Simulation summary

| crystal | space group | method | result |
|---|---|---|---|
| Hf3ZnN | Cmcm | r²SCAN+rVV10 | cell volume per atom 16.1 Å³/atom |
| CaCd2Te3 | Cc | Boltzmann equation in r²SCAN+rVV10 | relative coherence contribution to the lattice thermal conductivity at 300 K (BTE, r2SCAN) 13.44 %; lattice thermal conductivity anisotropy ratio κ_max/κ_min at 300 K (BTE, r2SCAN) 1.08; lattice contribution to the thermal conductivity along the least conducting axis at 300 K, calculated by solving the BTE with the r²SCAN functional 0.87 W/(m·K); mean relative spectral width of the phonon modes at 300 K from Boltzmann transport theory at the r²SCAN level 3.01 %; direction-averaged lattice contribution to the thermal conductivity at 300 K from Boltzmann transport theory at the r2SCAN level 0.90 W/(m·K) |